| Crystal | Space group | Method | Remark | Result |
|---|---|---|---|---|
| GaPSb (62.5% Sb)/InGaAs (18.75% In) interface, (001) orientation, at the in-plane lattice constant of GaAs | - | HSE06 + SOC | - | Ec(In₀.₁₈₇₅Ga₀.₈₁₂₅As) - Ec(GaP₀.₃₇₅Sb₀.₆₂₅) -0.450 eV; Ev(GaP₀.₃₇₅Sb₀.₆₂₅) - Ev(In₀.₁₈₇₅Ga₀.₈₁₂₅As) 0.565 eV; calculated energy gap of GaP₀.₃₇₅Sb₀.₆₂₅ 0.919 eV; calculated energy gap of In₀.₁₈₇₅Ga₀.₈₁₂₅As 1.03 eV |
| Cd0.25Mg0.75S0.8125Se0.1875/AlAs on Ge(110) | - | HSE06 + SOC | this method failed a lab check: barrier for electrons | Ec(AlAs) - Ec(Cd₀.₂₅Mg₀.₇₅S₀.₈₁₂₅Se₀.₁₈₇₅) 0.156 eV |
| Hf₂ZrO₃ | P6̄2m, No. 189 | r2SCAN meta-GGA | - | bulk modulus 222 GPa |
| R3c BiAlO3(11-20) on R3c BiFeO3(11-20) | - | r2SCAN+rVV10 with HSE06 band edges | - | Ev(BiAlO₃) - Ev(BiFeO₃) -0.571 eV; Ec(BiAlO₃) - Ec(BiFeO₃) -0.271 eV |